Computed values

formula; symmetry; theory; WF [eV]
Zr4Mn3Fe3Si2(11-20) surface; P-6m2, no. 187; r²SCAN; 4.09